r2SCAN+rVV10 run on La2UTe4 in I-42d finished: theoretical density = 7.73 g cm⁻³, decomposition energy ΔEd (compound minus competing phases) = 25 meV/atom, crystal binding energy relative to isolated atoms = 5.08 eV per atom, DOS at EF = 0.64 per eV per atom
band alignment (HSE06, as a correction to r2SCAN+rVV10) run on (010) orthorhombic CaTiO₃ surface, against: Si (remark: from the mean of two faces 2.5 eV apart) finished: HSE06 conduction-band discontinuity Ec − Ec(Si) = 1.92 eV, HSE06 valence band offset Ev(Si) − Ev(material) = 0.89 eV, HSE06 limiting injection barrier from Si = 0.89 eV
hybrid DFT (HSE06) run on Zn₃BeS₄ in R3m finished: calculated energy gap = 3.9 eV
r2SCAN+rVV10 run on (0001) LaNi₄B surface in P6/mmm, spin-paired calculation finished: γ_surf = 2.0 J/m^2
DFT (r2SCAN) run on ordered CuIn₀.₅Al₀.₅S₂ in I-4 finished: magnetic moment per atom = 0.0 μB/atom
DFT (r2SCAN) run on Sr7CuRu8F48 in P1 finished: volume per atom = 13 Å³ per atom
r2SCAN+rVV10 run on (-112) La₅Te₇ surface in P-1 finished: WF = 3.5 eV
DFT (r2SCAN) run on (21-30) Ho₅Tl₄ surface in P6₃/mcm finished: γ_surf = 1.1 J/m^2
DFT (r2SCAN) run on (21-30) Zr₅Ge₃B surface in P6₃/mcm finished: WF = 4.2 eV
r2SCAN, from the Fermi surface run on Y2Rh2Al in Immm finished: mean plasma frequency = 3.64 eV
DFT-PBEsol run on pyrite-type ZnSe₂ in Pa-3 finished: calculated direct gap Eg^dir = 0.83 eV
DFT (r2SCAN) run on KBaNi₄P₄ in Cmmm finished: magnetic moment per atom = 0.0 μB/atom
DFT (r2SCAN) run on Ti3InC4 in Pm-3m, (211) surface finished: γ_surf = 0.9 J/m^2
DFT (r2SCAN) run on ZrTi2C2 in R-3m finished: volume per atom = 13 Å³ per atom
a calculation of effective masses (r2SCAN on HSE06's structure, without spin-orbit coupling) run on Ca₂InAsN₄ in Pmn2₁ finished: splitting between the spin-up and spin-down conduction band minima = 0.00 eV, vertical energy gap from the conduction band edge to the next band up = 1.79 eV, minimum splitting between the top two valence bands near the VBM = 0.00 eV, smallest principal effective mass of holes = 2.25 mₑ, largest principal effective mass of holes = 8.92 mₑ, energy separation between the VBM and the opposite-spin valence band edge = 0.00 eV
DFT (r2SCAN) run on Ba8Zn7Pd(CO3)8F16 in P-6, no spin finished: theoretical density = 5.05 g cm⁻³, crystal binding energy relative to isolated atoms = 5.23 eV per atom
r2SCAN+rVV10 run on (221) L12 NbZn₃ surface in Pm-3m finished: γ_surf = 2.5 J/m^2
DFT (r2SCAN) run on HfNbC in Pnma finished: theoretical density = 10.35 g cm⁻³, decomposition energy ΔEd (compound minus competing phases) = 93 meV/atom, crystal binding energy relative to isolated atoms = 7.44 eV per atom, DOS at EF = 0.49 per eV per atom
DFT (r2SCAN) run on Cd₂BeO₃ in Cmc2₁ finished: calculated direct gap Eg^dir = 1.44 eV
DFT (r2SCAN) run on Ca₄AuZn₃ in Pmm2 finished: shear modulus μ = 17 GPa, Young's modulus = 44 GPa
DFT (r2SCAN) run on BaAl₂Ti₂O₈ in P-3 finished: shear modulus μ = 29 GPa, Young's modulus = 77 GPa
r2SCAN+rVV10 run on (101) K₂SnSe₃ surface in P-1 finished: γ_surf = 0.2 J/m^2
DFT (r2SCAN) run on CuTa₃O₈ in P2₁/c finished: volume per atom = 12 Å³ per atom
r2SCAN+U run on MgNi₈Co₃(PO₄)₈ in P1 finished: shear modulus μ = 58 GPa, Young's modulus = 147 GPa
RPA, on RPBE's structures run on (0001) ordered Rb₀.₂₅Na₀.₇₅Ag₂ surface in P3m1, sites: 1 (remark: relaxed again to a volume 11% larger than its try's) finished: RPA adsorption energy of OH = -0.37 eV
r2SCAN+U+rVV10 run on VReOF₅·4H₂O in P2₁ finished: bulk modulus B0 = 36 GPa
RPBE run on Co3GaPb2 in P6/mmm, (0001) surface finished: RPBE ΔE_ads(*H) = -0.48 eV, energy of adsorption of CO (GGA-RPBE) = -1.53 eV, H adsorption energy minus CO adsorption energy (RPBE) = 1.05 eV
r2SCAN+rVV10 run on (100) NaSCN surface in Pnma finished: γ_surf = 0.2 J/m^2
DFT (r2SCAN) run on (105) Ti₂Nb₃Mo₄ surface in I4/mmm finished: γ_surf = 2.5 J/m^2
r2SCAN+U run on Ca3ScGaSi3O12 in Ia-3 finished: volume per atom = 11 Å³ per atom
DFT (r2SCAN) run on (001) MoSi2-type Zr₂Pd surface finished: WF = 4.3 eV
DFT (r2SCAN) run on Ca7ZnMo8O32 in P1 finished: magnetic moment per atom = 0.0 μB/atom